Computed values

Task: estimate the PBE0-D3(BJ)//ωB97X-D3(BJ) result for the gas-phase ion-pair formation e⁻ + Pt(vtms)(CO)2 → Pt(CO)2⁻ + SiMe3(vinyl)⁺ + e⁻ (vtms: vinyltrimethylsilane) (remark: not checked against measurements).
Answer: E<sub>th</sub> (thermochemical, 0 K) 9.24 eV

Q: What does CCSD(T)//ωB97X-D3(BJ) give for the gas-phase dissociative ionization e⁻ + GaMe2(NMe3) → GaMe(NMe3) + CH3⁺ + 2 e⁻ (remark: not checked against measurements)?
A: The E<sub>th</sub> (thermochemical, 0 K) is 11.52 eV.

Q: What does r2SCAN-D4//ωB97X-D3(BJ) give for the gas-phase dissociative ionization e⁻ + VCl3(NEt2) → VCl3 + NEt2⁺ (rearranged) + 2 e⁻ (remark: not checked against measurements)?
A: The E<sub>th</sub> (thermochemical, 0 K) is 8.19 eV.

Q: What does B2GP-PLYP-D3(BJ)//ωB97X-D3(BJ) give for the gas-phase dissociative ionization e⁻ + SnCl2(NMe2)2 → SnCl2(NMe2) + NMe2⁺ (rearranged) + 2 e⁻ (remark: not checked against measurements)?
A: The E<sub>th</sub> (thermochemical, 0 K) is 7.90 eV.

Q: What does r2SCAN-D4//ωB97X-D3(BJ) give for the gas-phase dissociative electron attachment e⁻ + Hf(NMe2)3(SMe) → Hf(NMe2)3 + SMe⁻ (remark: not checked against measurements)?
A: The E<sub>th</sub> (thermochemical, 0 K) is 2.27 eV.

Task: estimate the CCSD(T)//ωB97X-D3(BJ) result for the gas-phase dissociative ionization e⁻ + SiCpMe3 → SiMe3⁺ + Cp + 2 e⁻ (remark: not checked against measurements).
Answer: E<sub>th</sub> (thermochemical, 0 K) 9.56 eV

Q: What does CCSD(T)//ωB97X-D3(BJ) give for the gas-phase dissociative ionization e⁻ + PH2(NMe2) → PH2 + NMe2⁺ (rearranged) + 2 e⁻ (remark: not checked against measurements)?
A: The E<sub>th</sub> (thermochemical, 0 K) is 8.54 eV.

Q: What does B2GP-PLYP-D3(BJ)//ωB97X-D3(BJ) give for the gas-phase dissociative ionization e⁻ + Zr(OMe)4(SMe2) → Zr(OMe)3(SMe2)⁺ + OCH3 + 2 e⁻ (remark: not checked against measurements)?
A: The E<sub>th</sub> (thermochemical, 0 K) is 9.12 eV.

Q: What does CCSD(T)//ωB97X-D3(BJ) give for the gas-phase dissociative electron attachment e⁻ + MoCpBr2 → MoBr2 + Cp⁻ (remark: not checked against measurements)?
A: The E<sub>th</sub> (thermochemical, 0 K) is 2.21 eV.

Q: What does B2GP-PLYP-D3(BJ)//ωB97X-D3(BJ) give for the gas-phase dissociative electron attachment e⁻ + TeMe(OSiMe3) → Te(OSiMe3) + CH3⁻ (remark: not checked against measurements)?
A: The E<sub>th</sub> (thermochemical, 0 K) is 2.22 eV.

Q: What does B2GP-PLYP-D3(BJ)//ωB97X-D3(BJ) give for the gas-phase dissociative electron attachment e⁻ + BMe2(NC4H8) → BMe(NC4H8)⁻ + CH3 (ligand: pyrrolidino) (remark: not checked against measurements)?
A: The E<sub>th</sub> (thermochemical, 0 K) is 4.48 eV.

Task: estimate the r2SCAN-D4//ωB97X-D3(BJ) result for the gas-phase dissociative electron attachment e⁻ + Hf(NiPr2)(OMe)3 → Hf(NiPr2)(OMe)2⁻ + OCH3 (remark: not checked against measurements).
Answer: E<sub>th</sub> (thermochemical, 0 K) 4.76 eV

Task: estimate the r2SCAN-D4//ωB97X-D3(BJ) result for the gas-phase dissociative electron attachment e⁻ + BCpMe2 → BCpMe + CH3⁻ (remark: not checked against measurements).
Answer: E<sub>th</sub> (thermochemical, 0 K) 3.84 eV

Task: estimate the ωB97M-V//ωB97X-D3(BJ) result for the gas-phase dissociative ionization e⁻ + SbMe2(OiPr) → SbMe2 + OiPr⁺ (rearranged) + 2 e⁻ (remark: not checked against measurements).
Answer: E<sub>th</sub> (thermochemical, 0 K) 8.57 eV

Task: estimate the B2GP-PLYP-D3(BJ)//ωB97X-D3(BJ) result for the gas-phase dissociative ionization e⁻ + SbCl2(OSiMe3) → SbCl2⁺ + OSiMe3 + 2 e⁻ (remark: not checked against measurements).
Answer: E<sub>th</sub> (thermochemical, 0 K) 12.26 eV

Task: estimate the PBE0-D3(BJ)//ωB97X-D3(BJ) result for the gas-phase ion-pair formation e⁻ + SbCl3(SMe2) → SbCl2(SMe2)⁺ + Cl⁻ + e⁻ (remark: not checked against measurements).
Answer: E<sub>th</sub> (thermochemical, 0 K) 6.18 eV